Computed values

Calculations on the initial uptake of tricarbonyl(trimethylenemethane)ruthenium after the inhibitor 2,2,6,6-tetramethyl-3,5-heptanedione (enol) (100 Pa; a full layer wherever it stays) on clean ruthenium (0001) versus OH-terminated amorphous SiO<sub>2</sub> (4.1 OH/nm²) (p<sub>precursor</sub> = 10 Pa) with transition-state theory on rev-vdW-DF2//r²SCAN+rVV10 (no better than guessing on published processes) (remark: this method missed its lab check on sticking probabilities; first steps on ideal surfaces, not a film's selectivity; one patch of a glass that a learned potential made; the limits are for a further step that takes 1 s or no time; the reference surface relaxed to a lower form; the slab has a lower form; this approach missed its lab check on selectivity; uptake on Ru(0001) is rough; uptake on SiO2 is rough) yield a log10 uptake-rate ratio, Ru(0001) over SiO<sub>2</sub>, at 250 °C (lower bound) of -12.7, a log10 uptake-rate ratio, Ru(0001) over SiO<sub>2</sub>, at 350 °C (lower bound) of -10.6, an upper bound of log_10(r_Ru(0001)/r_SiO<sub>2</sub>), r = uptake rate, at 250 °C of -10.4 and an upper bound of log_10(r_Ru(0001)/r_SiO<sub>2</sub>), r = uptake rate, at 350 °C of -6.6.